Computed values

Calculations on a C atom (bonded to 3 H and C; one of 3 alike) of intact adsorbed InEt3 on hydroxylated (0001) surface of α-Al2O3 with a bridging OH density of 15.3 nm⁻² (at a coverage of 0.73/nm²) with HSE06 ΔSCF on r2SCAN+rVV10 geometries (remark: not checked against measurements) yield a core-level C 1s binding-energy shift (relative to C bonded to 3 H and C in gaseous InEt3) of -1.36 eV.
With scalar-relativistic CCSD(T), we obtain for a two-atom system of uncharged Ga and Lu in free space (lowest state found, head-on (180° c.m. scattering), c.m. energies) (remark: not checked against measurements; less sure, as one determinant describes the pair poorly) a r_min at 3 eV of 1.932 Å and a r_min at 10 eV of 1.674 Å.
With PBE0-D3(BJ)//ωB97X-D3(BJ), we obtain for gaseous MgH(tBu) (name: (tert-butyl)hydridomagnesium) (remark: not checked against measurements) a vertical ionization energy of 7.72 eV, an ionization energy (adiabatic) of 7.06 eV, an adiabatic electron affinity of 0.37 eV and an anion vertical detachment energy of 0.82 eV.
With r2SCAN, we obtain for the point defect O_N in w-AlN (q = -1, O displaced from the lattice site after relaxation) a d(O–Al) for the nearest Al atom among the neighbours of O and of its original site of 1.74 Å, a longitudinal spring constant between oxygen and its nearest aluminum atom among the neighbors of its relaxed and initial positions of 16.1 eV/Å², an interatomic distance from O to each of its 2nd to 3rd nearest Al among the neighbours of O and of its original site of 1.83 Å, an O–Al stretching force constant for the 2nd to 3rd nearest Al atoms among the neighbors of O and of its initial site of 9.3 eV/Å², a d(O–Al) for the 4th closest Al atom among the neighbours of O and of its initial site of 2.80 Å and an O–Al stretching force constant for the 4th nearest Al among the neighbors of O and of its initial site of 0.5 eV/Å².
Calculations on P42/nmc HfO2 containing 6.25 cation% Y, compensating O vacancies on 1.56% and further uncompensated O vacancies on 3.12% of the O sites (fully relaxed Hf30Y2O61 supercell, one special quasi-random structure) with LDA (remark: the same calculation in r2SCAN+rVV10 missed its lab check; an electronic state is unsure) yield an energy relative to the polar orthorhombic Pca2_1 phase of 10.6 meV per formula unit.
Calculations on tricarbonyl(2,3-dimethylbutadiene)ruthenium adsorbed on a full inhibitor layer of aniline (bound by aniline → C6H6N* + ½ H2; 1.9 per nm²) on pristine Ru(0001) (simulation cell cross-section 1.57 nm²) with transition-state theory on rev-vdW-DF2//r2SCAN+rVV10 (remark: not checked against measurements; it binds more strongly between the inhibitors; with estimated vibrations) yield an Arrhenius desorption activation energy of the intact molecule at 250 °C of 0.60 eV, a log10 of the molecular desorption rate constant in s⁻¹ at 150 °C of 11.3 and a log10 of the molecular desorption rate constant in s⁻¹ at 250 °C of 12.7.
With DD-PBE0 on HSE06 geometries, we obtain for the Mn_i–B_Si center in diamond cubic Si (charge state +1, total spin 5/2, approximate point group C3v) a sum of B atomic spin populations of 0.08 electrons, a sum of Mn atomic spin populations of 3.77 electrons and a sum of Si atomic spin populations of 1.16 electrons.
Calculations on gaseous Fe(allyl)⁺ (triplet, cation of: (allyl)iron) with ωB97X-D3(BJ) (remark: a ground state's spin is unsure) yield a zero point energy (ZPE) of 1.903 eV.
With rev-vdW-DF2 with HSE06 band edges, we obtain for Na on Ge's site in GeSi3 (space group P-4m2) (an ordered alloy, with the pure elements as reservoirs) (remark: not converged with the cell's size; not checked against measurements) a formation energy ΔEf with the Fermi level at the center of the bandgap of 3.49 eV and an equilibrium charge state for a mid-gap Fermi level of 0.00 e.
With HSE06 (partly with r2SCAN force constants) + T-matrix and Boltzmann transport, we obtain for the point defect Al_Si in 4H-SiC (4H phase, defect on the Si h site, charge state -1, without free-carrier scattering, orientationally averaged) (remark: the same calculation in r2SCAN missed its lab check on dopants that give free carriers; the defect's scattering is probably a little low) a lattice thermal conductivity at room temperature for a defect concentration of 1 × 10¹⁷ cm⁻³ of 471 W m-1 K-1, a lattice thermal conductivity at room temperature for a defect concentration of 1 × 10¹⁸ cm⁻³ of 471 W m-1 K-1, a phonon thermal conductivity at room temperature and a defect density of 1 × 10¹⁹ cm⁻³ of 465 W m-1 K-1, a lattice thermal conductivity κL (300 K, 1e20 defects/cm³) of 420 W m-1 K-1 and a phonon heat conductivity for 1 × 10²¹ defects per cubic centimeter at room temperature of 287 W m-1 K-1.
With r2SCAN+rVV10, we obtain for SiF2 on α-cristobalite SiO2(101) with 2.4 trimethylsiloxy and 2.4 OH groups per nm² (adsorbed without dissociation, 0.61/nm²) (remark: not checked against measurements; distant slab atoms move, so it may depend on the cell's size; one of several forms of this termination; at best metastable, as a reacted form is lower in r2SCAN+rVV10) an adsorption energy E_ads (negative = exothermic) of -0.73 eV.
Calculations on the reaction Ru(PhEt)(Et-chd) → Ru(PhEt)* + Et-chd (Ru(PhEt)(Et-chd) = (1-ethyl-1,4-cyclohexadiene)(ethylbenzene)ruthenium) on amorphous Si3N4 surface with 4.3 NH2 nm⁻² and 4.3 NH nm⁻² (simulation cell cross-section 1.16 nm²) with r2SCAN+rVV10 (remark: this method missed its lab check on barriers; a lower path may exist; an approximate top, which may be no true saddle; its edge-sharing tetrahedra may be unusually reactive; one patch of a glass that a learned potential made; the slab has a lower form) yield a transition-state level, with the zero of energy at the separated reactants of 1.08 eV.
Calculations on a Ga atom (with a share of the trapped electrons; neighbours O at 1.87, 1.92 and 1.92 Å; nearest metal Zn at 2.56 Å; 1.68 Å from the defect) at an O vacancy (charge 0; the missing O was bonded to 1 In, 1 Ga and 2 Zn; nearest metals Ga at 1.7 Å, Zn at 1.7 Å, Zn at 1.9 Å, In at 2.8 Å and Ga at 3.5 Å) in amorphous indium gallium zinc oxide with an atomic ratio of In:Ga:Zn = 1:3:6 with HSE06 on r2SCAN geometries (remark: such values missed their lab check; a learned potential made the glass; the sign means little, as η is near 1) yield a ⁷¹Ga quadrupolar coupling constant C_Q of 19.0 MHz and a ηQ of 1.
With HISS, we obtain for V_O + H + F near the a-SiO2/a-InGaZnO4 interface (model 2) (distance from interface 1 into the amorphous InGaZnO4: 0.5 Å) (remark: one site in one model; includes a wider rearrangement of the stack; not checked against measurements) a binding energy (positive if bound) relative to a free H atom and a free F atom (Fermi level at the CBM of amorphous InGaZnO4) of 8.08 eV.
With HSE06 on r2SCAN+rVV10 geometries, we obtain for wurtzite-type GaN with ytterbium substituted on 33.3% of the cation sites (fully relaxed, one Ga32Yb16N48 SQS, uniform switching through the layered hexagonal (P6_3/mmc) structure) (remark: not checked against measurements) a ferroelectric switching barrier of 247.9 meV per formula unit.
Calculations on the gas-phase dissociation Sb(iPr)Cl2 → Sb(iPr)Cl + Cl with PBE0-D3(BJ)//ωB97X-D3(BJ) (remark: not checked against measurements) yield a dissociation energy at 0 K of 3.47 eV.